Computed values

MnO2 (manganese oxide) (Fd-3m) | PBE+rVV10L | total magnetic moment per atom: 1.00 μB per atom
Co2Pd (P-3m1), -1% biaxial strain in the (0001) plane | PBEsol | total magnetic moment per atom: 1.23 μB per atom
Ag2Co2AlGaO6 (Pmm2), spins ferromagnetic | PBE | total magnetic moment per atom: 0.51 μB per atom
CoO (I-4m2) | LDA+U | total magnetic moment per atom: 0.00 μB per atom
Ti2MnFe intermetallic (P4/mmm), +1.5% biaxial strain in the (001) plane | r2SCAN (remark: doubtful) | total magnetic moment per atom: 0.26 μB per atom
Ba2RuNbO6 (barium ruthenium niobium oxide) (P4/mmm) | PBEsol | total magnetic moment per atom: 0.10 μB per atom
Ni2In-type Fe2Ge | PBEsol | total magnetic moment per atom: 1.17 μB per atom
V3As2Se3 (P-62m), +4.5% shear strain between [0001] and [1-100] | LDA (remark: not the ground state) | total magnetic moment per atom: 0.38 μB per atom
CrFeI4 (Cm) | vdW-DF2 | total magnetic moment per atom: 1.32 μB per atom
LaFeLu2O6 (lanthanum iron lutetium oxide) (Amm2) | SCAN | total magnetic moment per atom: 0.50 μB per atom
Co3Ag3In2Bi2 (Pmm2) | PBEsol | total magnetic moment per atom: 0.25 μB per atom
HfCo3P2 (hafnium cobalt phosphide) (P6/mmm) | r2SCAN (remark: doubtful) | total magnetic moment per atom: 0.23 μB per atom